Simulation summary

SOGGA11 gives Co2 Ni1 Pd11 Sb2 (space group I4/mmm) (remark: doubtful: it includes the strain energy of another functional's geometry) an energy of mixing from CoNi6Sb and CoPd6Sb in the P4/mmm structure of -12.67 meV/atom.

SOGGA11 gives Co1 Ni5 Pd1 Sb1 (space group I212121) (remark: doubtful: it includes the strain energy of another functional's geometry) an energy of mixing from CoNi6Sb and CoPd6Sb in the P4/mmm structure of -3.913 meV/atom.